Rh_Ga in alpha-GaN (charge state +2) was studied in r²SCAN (remark: such values missed their lab check, which had only other elements), where its initial-state Ga 2p binding-energy shift from the perfect crystal (mean over 10 atoms 3.2 Å from the defect's centre) equals 0.90 eV.